DFT results

With HSE06 ΔSCF on r²SCAN+rVV10 geometries, we obtain for a surface Ge atom (bonded to 3 Ge, and to Ta of the adsorbate; 0.2 Å below the adsorbate-free surface's top heavy atom) beside reacted Ta(NMe2)5 (split into C8H24N4Ta (on Ge) and C2H6N (on Ge)) on bare Ge(100) slab with p(2×2) dimer buckling (coverage = 0.78/nm2) (remark: its lab check passed, but had no case like this; a 3p hole stands in for the 3d one; other products may be lower) a core-level Ge 3d5/2 binding energy (from the vacuum level of the adsorbate-free surface, calibrated to one measured line) of 33.66 eV and a core-level Ge 3d5/2 binding-energy shift (relative to the substrate's own line) of -0.16 eV.
Calculations on a surface Ge atom (bonded to Cl and 2 Ge, and to F of the adsorbate; 2.1 Å below the adsorbate-free surface's top heavy atom) beside reacted XeF2 (split into Xe (with no bond to the surface), F (on Ge and Si) and F (on Si)) on Cl-terminated Si0.5Ge0.5(100)-(2×1) (one Cl per dimer atom) (coverage = 0.82/nm2) with HSE06 ΔSCF on r²SCAN+rVV10 geometries (remark: its lab check passed, but had no case like this; one random arrangement of the alloy; a 3p hole stands in for the 3d one; other products may be lower) yield a core-level Ge 3d5/2 binding energy (from the vacuum level of the adsorbate-free surface, calibrated to one measured line) of 36.93 eV and a core-level Ge 3d5/2 binding-energy shift (relative to the substrate's own line) of 1.82 eV.
With PBEsol ΔSCF on r²SCAN+rVV10 geometries, we obtain for a Ge atom (in GeH3; bonded to 3 H, and to 4 Cu of the surface) of reacted GeH4 (split into GeH3 (on Cu) and H (on Cu)) on clean (100) surface of copper (coverage = 0.99/nm2) (remark: its lab check passed, but had no case like this; a 3p hole stands in for the 3d one; other products may be lower) a core-level Ge 3d5/2 binding energy (from the Fermi level, calibrated to one measured line) of 29.64 eV.
With r²SCAN ΔSCF on r²SCAN+rVV10 geometries, we obtain for a Ge atom (bonded to 4 Cl, and to 2 O of the surface) of intact adsorbed GeCl4 on hydroxylated monoclinic HfO2(-111), with 2.3 terminal OH and 2.3 bridging OH per nm² (coverage 0.76 per nm²) (remark: its lab check passed, but had no case like this; a 3p hole stands in for the 3d one; at best metastable, as a reacted form is lower) a core-level Ge 3d5/2 binding energy (from the vacuum level of the adsorbate-free surface, calibrated to one measured line) of 36.85 eV.